Computed values

r2SCAN gives cleavage on the (11-20) plane of Sc (scandium) (space group No. 194) (bulk interplanar distance at the cut d = 1.67 Å) (remark: a lower, probably false magnetic state was set aside) a rigid decohesion energy at an opening of 1.05 Å of 0.980 J/m2, a rigid decohesion energy at an opening of 1.4 Å of 1.385 J/m2, a rigid decohesion energy at an opening of 1.9 Å of 1.875 J/m2, a rigid decohesion energy at an opening of 2.6 Å of 2.336 J/m2, a rigid decohesion energy at an opening of 3.6 Å of 2.644 J/m2 and an unrelaxed cleavage energy at full separation of 2.789 J/m2.
RPBE on r2SCAN geometries gives diffusion of interstitial Mn in NbSi$_2$ (niobium disilicide) (space group No. 180) a magnetic moment of Mn at the transition state of 0.82 μ_B.